Calculated properties

formula; system; method; EB(Mo 3d5/2) (EF = 0, calibrated to one experimental line) [eV]; Mo 3d5/2 core-level shift with respect to the substrate line [eV]
bare Mo(110) slab; "surface Mo atom (bonded to 10 Mo, and to N of the adsorbate; 0.1 Å above the adsorbate-free surface's top heavy atom; one of 2 alike) beside intact adsorbed NH2, 0.89 nm⁻² coverage"; RPBE ΔSCF on r²SCAN+rVV10 geometries; 227.80; -0.10